Simulation summary

Q: What does r2SCAN+rVV10 give for a ferroelectric o-phase (Pca21) Hf0.5Zr0.5O2 (001) layer between two grounded Mo (110) contacts (t = 8 cation layers, cation-ordered, Mo (bcc) strained to lattice-match the film, abrupt monodomain model, P = 0 for cubic fluorite, upper interface with Al on every outermost cation site and 1/2 V_O per site, P up (toward the upper interface)) (remark: not checked against measurements)?
A: The out-of-plane polarization Pz of the film's central structure, evaluated at zero field with cubic fluorite as the reference is 49.2 μC cm⁻², the electric flux density at the center of the film is 47.6 μC cm⁻², the relative change in out-of-plane lattice spacing from bulk to film center at the same in-plane lattice is 0.1 % and the mean out-of-plane polar cation–anion off-centring in the bulk material is 0.29 angstrom.